Simulation summary

[MACE-MPA-0 (machine-learned potential)] RuCoAl2 in Fm-3m (remark: without LO-TO splitting): highest zone-center phonon frequency = 335 cm⁻¹